SrCdAsI [R-3m, no. 166], free-standing 2D crystal, 2 layers thick / r2SCAN / ionization potential 5.70 eV
Ti3Ni2Si3 [Cmcm, no. 63], V_Ni^{0} center, 48-atom supercell, elemental reference states / SevenNet-0 (machine-learned potential) / formation energy 1.47 eV
TlCoCl3 (thallium cobalt trichloride) [P63/mmc, no. 194], O_i^{0} center, 30-atom supercell / HISS (remark: doubtful: the cells may be in different spin or electronic states, so their differences needn't come from the stated change) / theoretical widest gap near the Fermi level 4.638 eV / theoretical gap between filled and empty levels 4.638 eV
Mg5AgSn4 [P4/mmm, no. 123], (110)-oriented surface, 7.0-Å-thick slab / HSE06 (remark: doubtful: it includes the strain energy of another functional's geometry) / surface energy 0.55 J/m²
pyrite-type palladium diselenide, (001)-oriented surface, 9.3-Å-thick slab / r2SCAN / mean distance to the nearest neighbour 2.452 Å / distance between the film's outermost nuclei 7.969 Å / shortest distance between two atoms 2.381 Å
CaMo6S8 [R-3, no. 148], Se_S center (next to 1 Ca and 3 Mo), site fraction 1/16 / HSE06 / density of states within about 0.4 eV of the Fermi level 0.408 states/eV per atom
RhAg3Zn4 [P4/mmm, no. 123], Zn_Ag^{0} center (14-fold site), 32-atom supercell, elemental reference states / MACE-MPA-0 (machine-learned potential) / formation energy 0.05 eV
TiFeSi [P-62m, no. 189], Al_Si center (next to 3 Fe and 6 Ti), site fraction 1/9 / r2SCAN / net spin moment of the cell 7.606 μB / largest spin moment on one atom 1.375 μB
Mg2LaTaN4 [Pmn21, no. 31], P_N center (site 1 of 3), site fraction 1/16 / r2SCAN / theoretical widest gap near the Fermi level 2.746 eV / theoretical gap between filled and empty levels 2.746 eV
B2 RuAl [Pm-3m], Re substituting for Al, 1 in 16 / AM05 (remark: doubtful: it includes the strain energy of another functional's geometry) / substitution energy 0.92 eV
YMn6Ge6 [P6/mmm, no. 191], (10-11)-oriented surface, 7.7-Å-thick slab / LDA / work function 4.33 eV
IrP2 [P21/c], (010) surface, 14.5 Å film / LDA / work function 5.28 eV